According to DFT (r2SCAN), tetragonal BVO4 [I41/amd, No. 141] has a volume per atom of 8 Å³ per atom. According to PET-OMAD-S (machine-learned potential), cubic Mg3GaN [Pm-3m, No. 221] has a volume per atom of 16 Å³ per atom.